Q: What does HSE06 give for a Co substitutional (Co_Ge) in diamond-cubic germanium [#227] (at the measured lattice, charge -1, spin 1, about C3v symmetry, nucleus: Co with 4 Ge at 2.36 to 2.39 Å, part of the defect and with the most spin) (remark: transition-metal guests' couplings missed their lab check; sensitive to the k-mesh; the orbital term is left out, and may be large)?
A: The A_iso(⁵⁹Co) is -75.1 MHz and the anisotropic ⁵⁹Co hyperfine parameter b (A∥ = a + 2b) is -21.6 MHz.

Q: What does HSE06 give for the Co–Zn complex (Co_i–Zn_Si) in diamond cubic elemental silicon (charge -1, spin 1, about C3v symmetry, nucleus: Co with 1 Zn at 2.40 Å and 9 Si at 2.48 to 2.78 Å, part of the defect and with the most spin) (remark: transition-metal guests' couplings missed their lab check; the orbital term is left out, and may be large)?
A: The A_iso(⁵⁹Co) is -129 MHz and the anisotropic ⁵⁹Co hyperfine parameter b (A∥ = a + 2b) is 11.9 MHz.

Task: estimate the HSE06 result for substitutional Co on the Ti site (Co_Ti) in anatase titania (charge -2, spin 3/2, about C2 symmetry, nucleus: Co with 6 O at 2.02 to 2.13 Å, part of the defect and with the most spin) (remark: transition-metal guests' couplings missed their lab check; the orbital term is left out, and may be large).
Answer: A_iso(⁵⁹Co) -167 MHz and anisotropic ⁵⁹Co hyperfine parameter b (A∥ = a + 2b) 26.7 MHz

Q: What does PBEsol on HSE06 geometries give for substitutional Co on the La site (Co_La) in A-lanthanum(III) oxide (charge +2, spin 3, about Cs symmetry, nucleus: Co with 4 O at 1.79 to 1.84 Å, part of the defect and with the most spin) (remark: transition-metal guests' couplings missed their lab check; a lower, rearranged state exists; not a gapped ground state in this method; the orbital term is left out, and may be large)?
A: The A_iso(⁵⁹Co) is -73.8 MHz and the anisotropic ⁵⁹Co hyperfine parameter b (A∥ = a + 2b) is -1.77 MHz.